Computed values

cyclo[C(CHCH3)CHCH(O)CHCH](ads) + O(ads) → cyclo[C(CCH3)CHCH(O)CHCH](ads) + OH(ads) on Ru(10-11) was studied in optB88-vdW//rev-vdW-DF2 (remark: the same calculation in rev-vdW-DF2 missed its lab check; a lower path, on which other bonds change too, may exist), where its activation barrier from the separately adsorbed reactants equals 1.46 eV.
Within rev-vdW-DF2, the reaction Mo(N(CH3)2)2* + O* → Mo(CH3NCH2)(N(CH3)2)* + OH* on Mo(321) (remark: this method missed its lab check) is found to have an activation barrier from the separately adsorbed reactants of 1.14 eV.
the elementary step *RhCl3 + *AlH2 → *AlH2Cl + *RhCl2 on the Rh(111) surface was studied in RPBE//rev-vdW-DF2 (remark: a bond is so stretched that an adsorbate may be little more than its pieces; only an estimate, as no saddle converged), where its activation barrier from the separately adsorbed reactants equals 0.17 eV.